First-principles data

Q: What does TM give for a (100) slab of Ge1 O4 Sn1 (I41md, no. 109) (9.8 Å thick film)?
A: The ionization potential (IP) is 7.15 eV.

Q: What does r2SCAN give for Fe substituting for Co in ScCoAl5 (P4/mmm) (1 in 4)?
A: The substitutional energy is 0.85 eV.

Q: What does MACE-MPA-0 (machine-learned potential) give for selenium incorporated on the bromine sublattice (Se_Br) in Br1 Cl6 Cs2 Cu1 (I4/mmm, no. 139) (1 in every 4 substituted)?
A: The substitutional energy is -0.61 eV.

Q: What does BEEF-vdW give for a neutral arsenic-on-phosphorus antisite defect (As_P) in As1 P1 Sb2 Sc4 (P2/m, no. 10) (calculated in a cell of 32 atoms)?
A: The average DOS within approximately ±0.4 eV of the Fermi level is 0.230 states/eV per atom.

Task: estimate the PBEsol result for Cs1 I5 Tl4 (Immm, no. 71).
Answer: bulk elastic modulus 16 GPa

Q: What does MACE-MPA-0+D3(BJ) (machine-learned potential) give for As4 Bi4 S3 Se8 Te1 (Pm, no. 6)?
A: The bulk elastic modulus is 21 GPa.

Task: estimate the r2SCAN result for the (110) surface of ScZr4Ru5 (P4/mmm) (9.1 Å film).
Answer: avg. NN distance rNN 2.718 Å, film thickness t from the outermost nuclear positions 6.965 Å and shortest interatomic distance 2.617 Å

Task: estimate the HSE06 result for a neutral oxygen vacancy defect (Vac_O) in Ba3 Bi4 O12 (Im-3, no. 204) (calculated in a cell of 38 atoms).
Answer: average DOS within approximately ±0.4 eV of the Fermi level 0.063 states/eV per atom

Q: What does PBEsol+DMFT give for B4 Mn3 (Immm, no. 71)?
A: The largest long-lived d-shell local moment in the paramagnetic state is 1.532 μB and the maximum equal-time d-shell moment is 2.364 μB.

Task: estimate the rVV10 result for vanadium oxytrifluoride (P21/c, no. 14).
Answer: calculated smallest valence-to-conduction band gap at the same k-point 3.270 eV

Task: estimate the PET-OMAD-S (machine-learned potential) result for the (110) surface of SnTe3 (P4/nmm) (9.3 Å film).
Answer: surface energy σ 0.18 J m⁻²

Task: estimate the HSE06 result for a (10-10) slab of Mg3 Pd2 Pt1 Y3 (P-62m, no. 189) (6.3 Å thick film) (remark: doubtful: it includes the strain energy of another functional's geometry).
Answer: surface energy σ 1.17 J m⁻²

Task: estimate the PBEsol result for a neutral indium vacancy defect (Vac_In) (next to 4 P) in As4 Ga4 In3 P3 (R3m, no. 160) (calculated in a cell of 42 atoms) (remark: doubtful: it relaxed to a cell whose proportions differ from the given one's by over 8%).
Answer: total magnetic moment per cell 0.556 μB and largest on-site spin moment 0.105 μB

Task: estimate the TM result for a (100) slab of Ba1 Ni2 Si1 (Pmmn, no. 59) (10.0 Å thick film) (remark: doubtful: it includes the strain energy of another functional's geometry).
Answer: surface energy σ 1.36 J m⁻²

Q: What does r2SCAN+SOC give for a neutral Si vacancy (site 4 of 4) in Ti4RuNi3Si4 (Pm) (24-atom cell)?
A: The average DOS within approximately ±0.4 eV of the Fermi level is 0.713 states/eV per atom.

Q: What does HSE06 give for a (11-20) slab of Ba1 Ge1 Ir1 O6 (P312, no. 149) (10.2 Å thick film) (remark: not the ground state)?
A: The calculated band gap is 1.33 eV.

Task: estimate the r2SCAN+D4 result for beryllium incorporated on the gallium sublattice (Be_Ga) (site 2 of 3) in As3 Ga2 In1 (P-4m2, no. 115) (1 in every 8 substituted).
Answer: calculated largest spacing between adjacent energy levels near the Fermi level 0.755 eV and calculated energy gap between occupied and unoccupied states 0.000 eV

Q: What does r2SCAN+SOC give for a neutral magnesium interstitial (Mg_i) in Mg8 Sr1 Zn4 (C2/m, no. 12) (calculated in a cell of 26 atoms)?
A: The average DOS within approximately ±0.4 eV of the Fermi level is 0.332 states/eV per atom.

Q: What does EAM (force field) give for the (10-10) surface of TiCu2 (P6/mmm) (3.6 Å film)?
A: The surface energy σ is 1.71 J m⁻².

Q: What does r2SCAN+SOC give for the (10-10) surface of HfNiGa (P-62m) (11.8 Å film) (remark: doubtful: it includes the strain energy of another functional's geometry)?
A: The surface energy σ is 2.39 J m⁻².

Q: What does PBEsol give for Ir5 Mn1 (Cmmm, no. 65)?
A: The average DOS within approximately ±0.2 eV of the Fermi level is 0.840 states/eV per atom, the degree of spin polarisation around EF is 22.77 %, the G_VRH is 224.7 GPa, the Hill-averaged Young's modulus is 552.8 GPa, the largest on-site spin moment is 2.334 μB and the Poisson's ratio (Hill) is 0.230.

Q: What does LAK give for Re substituting for Mn in Heusler Co2MnGa (Fm-3m) (25% Re)?
A: The average DOS within approximately ±0.4 eV of the Fermi level is 0.767 states/eV per atom, the degree of spin polarisation around EF is -23.55 %, the total magnetic moment per cell is 18.92 μB and the largest on-site spin moment is 3.438 μB.

Q: What does HLE16 give for a (11-20) slab of La1 O6 Pb1 Sb1 (P312, no. 149) (5.5 Å thick film)?
A: The ionization potential (IP) is 8.48 eV.

Q: What does PBEsol give for Pt6SiGe (Cm)?
A: The average DOS within approximately ±0.4 eV of the Fermi level is 0.350 states/eV per atom and the Pt3Si–Pt3Ge mixing energy (C2/m endmembers as reference) is 4.402 meV atom⁻¹.